First-principles data

Within r2SCAN+rVV10, the band of the bend of NH bonded to two Si (mixed with the antisymmetric Si-N stretch of NH bonded to two Si; 5 modes per cell) at the reacting site after the step N-H* + HfCl4 → N-HfCl3* + HCl on β-Si3N4(10-10) (NH2: 4.5 nm⁻², NH: 4.5 nm⁻²) (1.3 nm² cell) (remark: not checked against measurements; the product may have lower forms) is found to have a surface-normal component of the infrared intensity per cell of 2.6 km/mol.